SiSn (space group Pmma), -3% uniaxial strain along [010] / DFT (LDA) (remark: without LO-TO splitting) / highest zone-center phonon: 410 cm⁻¹
MnP-type nickel monosilicide, +2.4% biaxial strain in the (001) plane, other dimensions held / DFT-PBEsol / mean distance to the nearest neighbour: 2.292 Å / shortest distance from Ni to its first shell of neighbours: 2.292 Å / longest distance from Ni to its first shell of neighbours: 2.699 Å
GeHfCSn (space group R3m), at 3 GPa / DFT-PBEsol / change in volume: -3.068 %
CaTe (calcium telluride) (space group Fm-3m), on the lattice of SrTe / PW91 / theoretical smallest direct gap: 2.551 eV